DFT results

1. Ge4 S2 Se1 Te1 (space group Pm): LDA (remark: doubtful: it includes the strain energy of another functional's geometry) enthalpy of mixing ΔH_mix from the Pm end members Ge4SeTe3 and Ge4SeS3 33.90 meV/atom
2. Ge4SeTe2S (space group Cm): LDA (remark: doubtful: it includes the strain energy of another functional's geometry) enthalpy of mixing ΔH_mix from the Pm end members Ge4SeTe3 and Ge4SeS3 23.50 meV/atom